DFT results

Within r2SCAN, a Ga atom (bonded to 4 O; 2.58 Å from the defect) at interstitial H (charge -1; as a hydroxyl; nearest metals Zn at 2.5 Å, Ga at 2.6 Å, Zn at 2.6 Å, Ga at 2.8 Å and In at 2.8 Å) in melt-quenched amorphous InGaZnO₄ (quench rate 270 K/ps) (remark: not checked against measurements; a learned potential made the glass; it may ionize in a larger cell; metals trap two of the electrons, and in HSE06 such forms are almost never as stable as charge +1; without the cell's charged background, about 0.2 eV higher per unit of positive charge; with the core hole its sign may differ) is found to have an initial-state chemical shift of the Ga 1s binding energy from its mean in the defect-free film of -0.42 eV and a change in the atom's initial-state Ga 1s binding energy on introducing the defect of 0.07 eV.